Calculated properties

TaSiC2 [P3m1] by GGA-PBE => density of states within about 0.2 eV of the Fermi energy 0.204 states/eV per atom
NbMo [Cmmm], (001)-plane biaxial strain: -2% by SCAN => density of states within about 0.2 eV of the Fermi energy 0.583 states/eV per atom, average Fermi velocity 8.049 10⁵ m/s, strain-induced change in total energy 12.47 meV atom⁻¹, average in-plane stress (σ_xx + σ_yy)/2 (tensile > 0) -6.523 GPa
Mn6Ga2CN [P4/mmm], -1.5% uniaxial strain along [001] by GGA-PBE => density of states within about 0.2 eV of the Fermi energy 0.747 states/eV per atom, spin polarization around the Fermi energy -37.22 %, maximum local spin moment 1.318 μB, strain-induced change in total energy 3.209 meV atom⁻¹, longitudinal stress in uniaxial tension (+) or compression (−) -6.538 GPa
Zr2WTiSe8, free-standing 2D crystal by LDA (remark: doubtful: the average over energy may be far from the value at the Fermi level itself, and can even change the other way) => density of states within about 0.2 eV of the Fermi energy 0.528 states/eV per atom
CuInF4 [R-3m] by r2SCAN+rVV10 (remark: doubtful) => density of states within about 0.2 eV of the Fermi energy 0.306 states/eV per atom, spin polarization around the Fermi energy -83.42 %
BiRuO3 [R3c] by WC => density of states within about 0.2 eV of the Fermi energy 0.706 states/eV per atom
PdNi3GeSi3 [Pm], external pressure of 8 GPa by GGA-PBE => density of states within about 0.2 eV of the Fermi energy 0.315 states/eV per atom
TiSeN2S [I-4m2] by GGA-PBEsol => density of states within about 0.2 eV of the Fermi energy 0.605 states/eV per atom